Computed values

## tetragonal Ga4Hf2Er (space group I4/mmm, #139)
MS-B86bl results
remark: doubtful
D(E) averaged from about 0.2 eV below to about 0.2 eV above EF: 1.158 states/eV per atom
spin polarisation in the vicinity of the Fermi level: -42.24 %

## orthorhombic AlCu2Co2Ir (space group Imm2, #44)
LDA results
D(E) averaged from about 0.2 eV below to about 0.2 eV above EF: 1.175 states/eV per atom
spin polarisation in the vicinity of the Fermi level: -47.97 %
max. atomic spin moment ms: 1.150 μ_B

## monoclinic NiPd2Fe3 (space group C2/m, #12), under an applied pressure of 9 GPa
HSE12s results
D(E) averaged from about 0.2 eV below to about 0.2 eV above EF: 0.350 states/eV per atom
spin polarisation in the vicinity of the Fermi level: -46.09 %
max. atomic spin moment ms: 3.446 μ_B

## hexagonal iron monoboride (space group P-6m2, #187)
LDA results
D(E) averaged from about 0.2 eV below to about 0.2 eV above EF: 0.428 states/eV per atom
mean Fermi speed: 3.710 10⁵ m/s

## rhombohedral NdKO2 (space group R-3m, #166)
GGA-PBEsol results
D(E) averaged from about 0.2 eV below to about 0.2 eV above EF: 1.112 states/eV per atom
mean Fermi speed: 0.876 10⁵ m/s
spin polarisation in the vicinity of the Fermi level: 100 %
max. atomic spin moment ms: 2.840 μ_B

## orthorhombic Pd3V4Ti2 (space group Fmm2, #42)
HSE06 results
D(E) averaged from about 0.2 eV below to about 0.2 eV above EF: 0.690 states/eV per atom

## monoclinic CoSc5 (space group C2/m, #12), biaxially strained by +0.5% in the (001) plane
GAM results
D(E) averaged from about 0.2 eV below to about 0.2 eV above EF: 1.343 states/eV per atom

## monoclinic In2Ti5 (space group C2/m, #12), -3% uniaxial deformation along [001]
vdW-DF-C09 results
D(E) averaged from about 0.2 eV below to about 0.2 eV above EF: 1.073 states/eV per atom

## hexagonal Bi2NiMn6 (space group P-62m, #189), biaxially strained by -2% in the (10-10) plane
rev-vdW-DF2 results
D(E) averaged from about 0.2 eV below to about 0.2 eV above EF: 0.577 states/eV per atom
max. atomic spin moment ms: 3.606 μ_B

## Rh3ReAs4 (space group Pm), +2% biaxial strain in the (001) plane
MS-B86bl results
D(E) averaged from about 0.2 eV below to about 0.2 eV above EF: 0.557 states/eV per atom

## cubic Mn7Ge (space group Fm-3m, #225)
r²SCAN results
D(E) averaged from about 0.2 eV below to about 0.2 eV above EF: 0.973 states/eV per atom
spin polarisation in the vicinity of the Fermi level: -61.73 %
max. atomic spin moment ms: 3.780 μ_B

## orthorhombic Zr3SiP (space group Cmcm, #63)
MGGAC results
D(E) averaged from about 0.2 eV below to about 0.2 eV above EF: 0.657 states/eV per atom